Computed values

[r2SCAN+rVV10] GeV3OS4 in Amm2: D_calc = 4.46 g cm⁻³, E_hull (compound itself excluded from the hull) = 249 meV per atom, cohesive energy = 4.89 eV atom⁻¹, DOS(EF) = 0.32 per eV per atom
[r²SCAN] Cu2Cd2O5 in Pna21, No. 33: D_calc = 6.53 g cm⁻³, E_hull (compound itself excluded from the hull) = 1 meV per atom, cohesive energy = 3.64 eV atom⁻¹
[r²SCAN] Ni4Si3 in Pnma, No. 62, NM calculation: D_calc = 6.62 g cm⁻³, cohesive energy = 5.13 eV atom⁻¹, DOS(EF) = 0.456 per eV per atom
[r2SCAN+rVV10] Ru3Bi5 in P21/m, No. 11: D_calc = 10.67 g cm⁻³, E_hull (compound itself excluded from the hull) = 52 meV per atom, cohesive energy = 4.05 eV atom⁻¹, DOS(EF) = 0.47 per eV per atom